Simulation summary

| Crystal | System | Functional | Remark | Result |
|---|---|---|---|---|
| (101)-oriented alpha-cristobalite SiO2 with 4.9 Q3 Si-OH surface sites per nm² | band of the Si-O stretch of O bonded to Hf and Si (mixed with the Hf-O stretch of O bonded to Hf and Si; one mode per cell) at the reacting site before the step Hf-O-H* + Ti(OMe)4 → Hf-O-Ti(OMe)3* + MeOH (earlier: HfCl4 binds at O-H and loses Cl as HCl, then H2O replaces the grafted group's Cl with OH, releasing HCl (three times)), slab model with a cell area of 1.6 nm² | PBEsol | not checked against measurements | infrared intensity (per cell, field normal to the surface) 170 km/mol |
| clean Ge(001)-(2×1) surface | band of the Ge-H stretch of GeH bonded to three Ge (one mode per cell) at the reacting site after the step PH3(g) → PH2* + H* (at the two atoms of one dimer (bare Ge and bare Ge)), slab model with a cell area of 2.6 nm² | PBEsol | not checked against measurements; the product may have lower forms; rough, from few k-points | infrared intensity (per cell, summed over both in-plane directions) 46 km/mol |
| amorphous InGaZnO4 surface model (OH coverage = 6.9 nm⁻²) | band of the bend of OH bonded to two Zn (the higher in wavenumber of 2 such; one mode per cell) at the reacting site after the step O-MoO2Cl* + H2O → O-MoO2(OH)* + HCl (earlier: MoO2Cl2 binds at O-H and loses Cl as HCl), slab model with a cell area of 1.2 nm² | PBEsol | not checked against measurements; one small patch, and a learned potential made the glass; the product may have lower forms; rough, from few k-points | infrared intensity (per cell, summed over both in-plane directions) 69 km/mol |
| hydroxyl-terminated α-Al2O3(0001) (15.3 μ-OH/nm²) | band of the C-C stretch of CH bonded to two C and Ru (one mode per cell) at the reacting site after the step O-H* + RuCp2 → O-Ru(C5H5)* + CpH, slab model with a cell area of 1.4 nm² | PBEsol | not checked against measurements; the product may have lower forms | infrared intensity (per cell, field normal to the surface) 9.9 km/mol |